## zinc-blende boron nitride, Co diffusing interstitially, path: the lowest for long-range travel, charge +1
GGA-PBEsol results
remark: a rival form or path lies close; not checked against measurements
lowest eigenvalue of the saddle-point elastic dipole tensor relative to the orientation-averaged ground state (positive for lattice expansion): -14.9 eV
middle eigenvalue of ΔP = P_saddle − ⟨P_ground state⟩, with ⟨ ⟩ the average over orientations (positive for lattice expansion): 7.1 eV
ΔP_max, largest principal elastic dipole of the transition state after subtracting the orientation-averaged ground-state dipole (positive for dilatation of the crystal): 16.5 eV

## magnesium oxide (Fm-3m), V_Mg-mediated Be_Mg diffusion, path: the lowest for long-range travel, charge -2
GGA-PBEsol results
remark: a rival form or path lies close; not checked against measurements
lowest eigenvalue of the saddle-point elastic dipole tensor relative to the orientation-averaged ground state (positive for lattice expansion): -3.3 eV
middle eigenvalue of ΔP = P_saddle − ⟨P_ground state⟩, with ⟨ ⟩ the average over orientations (positive for lattice expansion): 1.8 eV
ΔP_max, largest principal elastic dipole of the transition state after subtracting the orientation-averaged ground-state dipole (positive for dilatation of the crystal): 13.9 eV